DFT results

Within PBE, Cu3BrI2 in Cc is found to have a hole mass (harmonic mean over directions) of 0.457 m_e and an energy relative to the Imm2 order of -0.137 meV/atom. silver bromide in Cmcm, orthorhombic was studied in r2SCAN, where its hole mass (harmonic mean over directions) equals 0.779 m_e. Experimentally, AgBr (Fm-3m) has a hole mass of 1.71 m_e (single crystal, polaron mass; one of two values from band anisotropy, cyclotron resonance). Within PBEsol, GaP in R-3m (at 12 GPa) is found to have a hole mass (harmonic mean over directions) of 0.242 m_e. Measurements on GaP (sphalerite, F-43m) at ambient pressure find a hole mass of 0.67 m_e. Within LDA, LiCsO in P6_3/mmc, hexagonal is found to have a hole mass (harmonic mean over directions) of 0.761 m_e. Within PBE, ScInAl4N6 in Cm (-3% biaxial strain in the (001) plane) (remark: doubtful) is found to have a hole mass (harmonic mean over directions) of 0.742 m_e. B2NP in R3m, rhombohedral was studied in r2SCAN, where its hole mass (harmonic mean over directions) equals 0.286 m_e. ordered ZnS0.5Te0.5 in R3m, rhombohedral (+1.6% biaxial strain parallel to (0001)) was studied in PBE, where its hole mass (harmonic mean over directions) equals 0.214 m_e. Within PBE, cubic RbPbI3 in Pm-3m is found to have a hole mass (harmonic mean over directions) of 0.121 m_e.